At the r2SCAN+rVV10 level, the reaction O-H* + Hf(NO3)4 → O-Hf(NO3)3* + HNO3 at a full inhibitor layer of (dimethylamino)trimethylsilane (bound by SiMe3(NMe2) + H* → SiC3H9* + C2H7N; 2.8 per nm²), less one molecule per cell, on a-SiO$_2$ slab with 4.1 surface OH per nm² (cell footprint 1.45 nm²) (remark: one patch of a glass that a learned potential made; the slab has a lower form) shows a Bader charge on the reacting H atom in the transition state of 0.65 e and a Bader charge on the reacting Hf atom in the transition state of 2.72 e.

At the r2SCAN+rVV10 level, the reaction O-H* + AlMe2(OiPr) → O-AlMe(OiPr)* + CH4 (AlMe2(OiPr) = isopropoxodimethylaluminium) on amorphous HfO2 with 6.7 OH per nm² (1.19 nm² cell) (remark: one patch of a glass that a learned potential made) shows a Bader charge on the reacting H atom in the transition state of 0.40 e, a Bader charge on the reacting Al atom in the transition state of 2.49 e and a Bader charge on the reacting C atom in the transition state of -0.61 e.

According to r2SCAN+rVV10, the reaction AcOH → C2H3O* + O* + H* (in which further bonds part too; AcOH = acetic acid) on clean molybdenum (110) surface (cell footprint 1.12 nm²) has a Bader charge on the reacting H atom in the transition state of 0.13 e.

At the r2SCAN+rVV10 level, the reaction CH3* → CH2* + H* (decomposition of an adsorbed fragment; the group's H moves to a surface C atom that is bonded to its site) at two bonded surface atoms (Si-CH3 and bare C) on 4H-SiC(11$\bar{2}$0) with H on all other sites (cell cross-section 1.07 nm² parallel to the surface) shows a Bader charge on the reacting H atom in the transition state of 0.14 e.

At the r2SCAN+rVV10 level, the reaction O-H* + Ru(acac)2(CO)2 → O-Ru(acac)(CO)2* + Hacac (Ru(acac)2(CO)2 = bis(acetylacetonato)dicarbonylruthenium) on model native oxide of W: a-WO$_3$, 4.1 OH nm⁻² (cell footprint 1.46 nm²) (remark: one patch of a glass that a learned potential made; the saddle covers only part of the step) shows a Bader charge on the reacting H atom in the transition state of 0.66 e and a Bader charge on the reacting Ru atom in the transition state of 1.39 e.

At the r2SCAN+rVV10 level, the reaction N-H* + Mo(NtBu)2(NMe2)2 → N-Mo(NtBu)2(NMe2)* + HNMe2 (first ligand exchange) on β-Si$_3$N$_4$ (0001) surface with NH$_2$ and NH densities of 6.0 and 6.0 nm⁻², respectively (cell cross-section 1.50 nm² parallel to the surface) shows a Bader charge on the reacting H atom in the transition state of 0.48 e and a Bader charge on the reacting Mo atom in the transition state of 2.28 e.

At the r2SCAN+rVV10 level, the reaction O-H* + TiCl4 → O-TiCl3* + HCl on TiN(111), with a full layer of O in the places of the next N, and H on one O in three (0.93 nm² cell) (remark: a structure isn't fully relaxed) shows a Bader charge on the reacting H atom in the transition state of 0.40 e, a Bader charge on the reacting Ti atom in the transition state of 2.05 e and a Bader charge on the reacting Cl atom in the transition state of -0.42 e.

According to r2SCAN+rVV10, the reaction O-H* + Ti(OiPr)4 → O-Ti(OiPr)3* + iPrOH (first ligand exchange) on hydroxylated bixbyite In2O3(111), with 3.4 bridging OH per nm² (1.78 nm² cell) has a Bader charge on the reacting H atom in the transition state of 0.61 e and a Bader charge on the reacting Ti atom in the transition state of 2.28 e.

According to r2SCAN+rVV10, the reaction O-H* + MoO2Cl2 → O-MoO2Cl* + HCl at a full inhibitor layer of acetic acid (bound by AcOH + OH* → C2H3O2* + H2O; 4.5 per nm²), less one molecule per cell, on hydroxylated monoclinic ZrO$_2$($\bar{1}$11) with 4.5 bridging OH nm⁻² (cell footprint 1.33 nm²) has a Bader charge on the reacting H atom in the transition state of 0.61 e, a Bader charge on the reacting Mo atom in the transition state of 2.59 e and a Bader charge on the reacting Cl atom in the transition state of -0.70 e.

According to r2SCAN+rVV10, the reaction C2H5O* + H2O → EtOH + OH* at a full inhibitor layer of ethanol (bound by EtOH → C2H5O* + ½ H2; 4.7 per nm²) on bare Cu(111) (1.48 nm² cell) has a Bader charge on the reacting H atom in the transition state of 0.65 e.

At the r2SCAN+rVV10 level, the reaction OH* + AcOH → OAc* + H2O (AcOH = acetic acid) on Cu2O(100) with 5.6 bridging OH per nm² (a model of copper's native oxide) (1.43 nm² cell) shows a Bader charge on the reacting H atom in the transition state of 0.65 e.

According to r2SCAN+rVV10, the reaction [C5H5N]H* + Ru(EtCp)2 → [C5H5N]Ru(EtCp)* + EtCpH (Ru(EtCp)2 = bis(ethylcyclopentadienyl)ruthenium) at a full inhibitor layer of pyridine (bound by pyridine + H* → C5H6N*; 1.4 per nm²), less one molecule per cell, on a-TiO$_2$ slab with 4.1 surface OH per nm² (cell footprint 1.46 nm²) (remark: one patch of a glass that a learned potential made) has a Bader charge on the reacting H atom in the transition state of 0.05 e, a Bader charge on the reacting N atom in the transition state of -1.28 e, a Bader charge on the reacting Ru atom in the transition state of 0.73 e and a Bader charge on the reacting C atom in the transition state of -0.04 e.

At the r2SCAN+rVV10 level, the reaction [C6H5N]H* + SiH(NMe2)3 → [C6H5N]SiH(NMe2)2* + HNMe2 (SiH(NMe2)3 = tris(dimethylamino)silane) at a full inhibitor layer of aniline (bound by aniline → C6H6N* + ½ H2; 1.9 per nm²) on clean ruthenium (0001) surface (cell footprint 1.57 nm²) shows a Bader charge on the reacting H atom in the transition state of 0.48 e and a Bader charge on the reacting Si atom in the transition state of 3.08 e.

According to r2SCAN+rVV10, the reaction O-H* + MoO2(acac)2 → O-MoO2(acac)* + Hacac (MoO2(acac)2 = bis(acetylacetonato)dioxomolybdenum) on a-Ta$_2$O$_5$ slab with 4.7 surface OH per nm² (cell footprint 1.27 nm²) (remark: one patch of a glass that a learned potential made; the slab has a lower form) has a Bader charge on the reacting H atom in the transition state of 0.65 e and a Bader charge on the reacting Mo atom in the transition state of 2.82 e.

At the r2SCAN+rVV10 level, the reaction O-H* + InCl3 → O-InCl2* + HCl (first ligand exchange) on hydroxylated rutile SnO$_2$(110) with 4.7 terminal and 4.7 bridging OH groups per nm² (cell cross-section 1.29 nm² parallel to the surface) (remark: other bonds change too; sensitive to the slab's thickness) shows a Bader charge on the reacting H atom in the transition state of 0.48 e, a Bader charge on the reacting In atom in the transition state of 1.80 e and a Bader charge on the reacting Cl atom in the transition state of -0.49 e.

At the r2SCAN+rVV10 level, the reaction NH2* + H* → NH3(g) (recombinative desorption) at two neighbouring top atoms (Ga-NH2 and Ga-H) on otherwise hydrogen-passivated GaN(0001) with an in-plane strain of +3.0% (75% H coverage of the top-layer atoms, lateral cell area 1.11 nm²) shows a Bader charge on the reacting H atom in the transition state of 0.09 e and a Bader charge on the reacting N atom in the transition state of -1.20 e.